Simulation summary

When the Cl_O–Ca_Ga complex in β-gallium sesquioxide in C2/m (charge +2, spin 1, on the Ga site with 4 O at a mean 1.84 Å and the O site with 3 Ga at a mean 1.91 Å, about C1 symmetry) is calculated with r2SCAN on HSE06 geometries, the integrated spin density summed over all Ca sites is 0.01 electrons, the integrated spin density summed over all Cl sites is 0.01 electrons, the integrated spin density summed over all Ga sites is -0.04 electrons and the integrated spin density summed over all O sites is 2.03 electrons.